Calculated properties

Q: What does r²SCAN give for Zr2InCSb (P3m1)?
A: The D_calc is 6.50 g/cc, the energy above the convex hull of competing phases is 177 meV/atom, the cohesive energy per atom is 5.36 eV per atom and the density of states at the Fermi energy is 0.25 per eV per atom.